Calculated properties

the gas-phase dissociation HfCl2⁺ → HfCl⁺ + Cl; ωB97M-V//ωB97X-D3(BJ) (remark: not checked against measurements; spin-contaminated); E_diss at 0 K 4.58 eV
gas-phase dissociation SiH3(SMe)⁺ → SiH3 + SMe⁺; ωB97M-V//ωB97X-D3(BJ) (remark: not checked against measurements); E_diss at 0 K 3.88 eV
gas-phase dissociation AlMe(NMe2)⁻ → Al(NMe2) + CH3⁻; ωB97M-V//ωB97X-D3(BJ) (remark: not checked against measurements); E_diss at 0 K 2.56 eV
gas-phase dissociation Ga(NEt2)3⁺ → Ga(NEt2)2⁺ + NEt2; ωB97M-V//ωB97X-D3(BJ) (remark: not checked against measurements); E_diss at 0 K 1.85 eV
gas-phase dissociation Si(CH2tBu)F3⁻ → SiF3⁻ + CH2tBu; ωB97M-V//ωB97X-D3(BJ) (remark: not checked against measurements; the ion is at best metastable; a dipole-bound anion wouldn't show in this basis); E_diss at 0 K 0.90 eV
gas-phase dissociation MgCp(NHMe)⁺ → MgCp⁺ + NHMe; ωB97M-V//ωB97X-D3(BJ) (remark: not checked against measurements); E_diss at 0 K 2.34 eV
gas-phase dissociation TeH(iPr)⁻ (in loosely held pieces) → TeH + iPr⁻; ωB97M-V//ωB97X-D3(BJ) (remark: not checked against measurements); E_diss at 0 K 2.43 eV
gas-phase dissociation SiHMeCl2⁻ → SiMeCl2 + H⁻; ωB97M-V//ωB97X-D3(BJ) (remark: not checked against measurements; the ion is at best metastable); E_diss at 0 K 3.19 eV
gas-phase dissociation SnHMe⁺ (rearranged) → SnH + CH3⁺; ωB97M-V//ωB97X-D3(BJ) (remark: not checked against measurements); E_diss at 0 K 4.91 eV
gas-phase release of a singly charged bromine cation from ReO3Br⁺ to form ReO3; ωB97M-V//ωB97X-D3(BJ) (remark: not checked against measurements); E_diss at 0 K 3.29 eV
gas-phase dissociation Cu(NHMe)⁺ → Cu⁺ + NHMe; ωB97M-V//ωB97X-D3(BJ) (remark: not checked against measurements); E_diss at 0 K 2.72 eV
the gas-phase dissociation Zr(OEt)4⁻ → Zr(OEt)3 + OEt⁻; ωB97M-V//ωB97X-D3(BJ) (remark: not checked against measurements; the ion is at best metastable); E_diss at 0 K 2.78 eV